With r2SCAN meta-GGA, we obtain for the (111) surface plane of cubic SnCoNb (F4̄3m) (no spin) (remark: may be polar) a surface energy of 2.17 J/m2.
Calculations on the (131) surface plane of orthorhombic SnAg₃Mg (Cmcm) with r2SCAN meta-GGA yield a surface energy of 0.69 J/m2.
With r²SCAN+rVV10, we obtain for the (101̄1) surface plane of hexagonal Sc₇P₃ (P6₃mc) a surface energy of 1.49 J/m2.
With r2SCAN meta-GGA, we obtain for the (112̄0) surface plane of rhombohedral OsMg₃O₆ (R3̄) (remark: perhaps lowered by a distortion) a surface energy of 1.10 J/m2.
Calculations on the (100) surface plane of grossular (Al₂Ca₃Si₃O₁₂) with r2SCAN meta-GGA yield a surface energy of 1.79 J/m2.
With r2SCAN meta-GGA, we obtain for the (100) surface of CdGaAlSe4 (I-4) a surface energy of 0.49 J/m2.
Calculations on the (0001) surface plane of trigonal CuErSe₂ (P3m1) with r2SCAN meta-GGA (remark: may be polar) yield a surface energy of 0.54 J/m2.
Calculations on the (01-18) surface of Fe3Co4Ge (R-3m) with r2SCAN meta-GGA yield a surface energy of 2.31 J/m2.
With r2SCAN meta-GGA, we obtain for the (001) surface plane of tetragonal In₃MgSc₄ (I4/mmm) a surface energy of 1.40 J/m2.
Calculations on the (001) surface plane of tetragonal V₂TiN (P4/nmm) with r2SCAN meta-GGA yield a surface energy of 1.89 J/m2.
Calculations on the (110) surface plane of orthorhombic AuPrTe₂ (Pbcm) with r²SCAN+rVV10 yield a surface energy of 0.59 J/m2.
With r2SCAN meta-GGA, we obtain for the (210) surface plane of cubic AlPd (P2₁3) a surface energy of 1.83 J/m2.